Computed values

According to r²SCAN, ordered CaPdRuSi0.5Ge1.5 (C2, #5) has a mean separation ⟨d⟩ between germanium and its 5 closest neighbors of 2.494 Å and a mean separation ⟨d⟩ between silicon and its 5 closest neighbors of 2.425 Å.
According to AM05, YCu2Ga3 (P6/mmm, #191) has a volume per atom of 16 Å³ per atom.
According to r²SCAN, Y2HfP3 (P-3m1, #164) has an electrical resistivity at 300 K of 22 μΩ-cm.
At the PBEsol level, Rb4Al3GaSi2Ge2 (Imm2) shows a computed VBM–CBM gap of 0.2 eV.
At the r²SCAN+D4 level, Li3Cu (Pmm2, #25) shows a computed VBM–CBM gap of 0.0 eV.
According to HSE06, MgSiSb2 (Cm, #8) (remark: doubtful: it includes the strain energy of another functional's geometry) has a ΔEf of -0.1 eV per atom.
According to PBEsol, barium thiosilicate (Ama2, #40) has a volume per atom of 27 Å³ per atom.
According to r²SCAN, L21 YPd2In has a density of states within about 0.2 eV of the Fermi energy of 0.476 states/eV per atom, a mean Fermi speed of 7.237 10⁵ m/s, an intraband plasma frequency ωp (isotropic average) of 5.880 eV and an orientation-averaged ρλ product of 10.64 10⁻¹⁶ Ω m².
At the DD-r²SCANH level, CsCuCdS2 (Cmme, #67) shows a computed VBM–CBM gap of 3.9 eV.
According to PBEsol+D4, Na2MgSiSe4 (I-42m) has a lowest ω_opt(Γ) (< 0 if imaginary) of 84.30 cm^-1, an average high-frequency dielectric constant of 5.961, a n∞ (orientational average) of 2.442 and a birefringence n∥ − n⊥ relative to the optic axis of 0.154.
At the HSE06 level, Fe7Pd (Im-3m, #229) shows a net magnetization of 2.6 μB per atom.
According to MACE-MPA-0+D3(BJ) (machine-learned potential), In5GaAs2P2Sb2 (C2, #5) has a volume per atom of 29 Å³ per atom.
According to r²SCAN, Rb2K2HgP2 (R-3m, #166) has a direction-averaged hole mass mh (harmonic mean) of 1.868 m0.
According to LDA, LaIrGeN (P4/nmm, #129) has a volume per atom of 17 Å³ per atom.
At the HSE06 level, CaAgI2Br (C2, #5) shows an aggregate shear-wave velocity VS of 1.160 km/s and an elastic-constant Debye temperature TD of 119.4 K.
At the r²SCAN level, ordered Mo0.375W0.625 (Cmmm, #65) (keeping the Ta3W5 lattice) shows a λep of 0.332 and an electron mean free path at 300 K of 13.44 nm.
At the PBEsol level, ordered Ga0.8Al0.2P0.6Sb0.4 (R3m, #160) (keeping the Ga4AlAs3Sb2 lattice) shows a lowest ω_opt(Γ) (< 0 if imaginary) of 39.69 cm^-1.
According to r²SCAN+SOC, ZnCuIr4Sn4 (C2/m) (remark: doubtful: it includes the strain energy of another functional's geometry) has an alloy formation enthalpy from the P-3m1 parent compounds ZnIr2Sn2 and CuIr2Sn2 of -1.094 meV atom⁻¹.
At the optB88-vdW level, MgHfIr2 (Fm-3m, #225) shows a volume per atom of 16 Å³ per atom.
According to GFN1-xTB (tight binding), Al4BAs5 (R3m) has a lowest ω_opt(Γ) (< 0 if imaginary) of 21.52 cm^-1.
According to HSE06, ordered Cd0.75Hg0.25Te (R3m, #160) (uniaxial strain ∥ [1-100]: +2.25%) has a mean lateral strain ε_lat of -0.715 %.
At the PET-MAD-S 1.6 (machine-learned potential) level, Ti2AgCu (P4mm) shows a bulk elastic modulus of 118 GPa.
According to MACE-MPA-0 (machine-learned potential), WPdNi2 (I-4m2, #119) has a volume per atom of 13 Å³ per atom.
At the r²SCAN level, ordered Al0.5Ga0.5P0.5Sb0.5 (Pmc21, #26) shows a volume per atom of 24 Å³ per atom.